compound & case & method & remark & median excess energy of the other sites over the most stable one [eV] \\
\hline
additional O atom in a-Ta$_{50}$Si$_{20}$N$_{30}$ & mean of the per-cell values & r²SCAN on a learned potential's geometries & a learned potential made the glass; too high, as those sites weren't relaxed in DFT & 2.30 \\